| Compound | Case | Functional | Average effective coordination number of Lu | Mean interatomic distance from Lu to its bonded neighbors [Å] | Average effective coordination number of Hf | Mean interatomic distance from Hf to its bonded neighbors [Å] | Average effective coordination number of Zr | Mean interatomic distance from Zr to its bonded neighbors [Å] |
|---|---|---|---|---|---|---|---|---|
| lutetium-doped Hf0.5Zr0.5O2, antipolar orthorhombic phase (Pbca), 6.25% of cation sites doped, 1.56% of oxygen sites vacant as compensation | epitaxially strained to the (001) plane of the polar phase at +2% biaxial strain, in its own lowest-energy orientation, single Hf15Zr15Lu2O63 SQS | r²SCAN+rVV10 | 6.4 | 2.233 | 6.8 | 2.145 | 6.7 | 2.157 |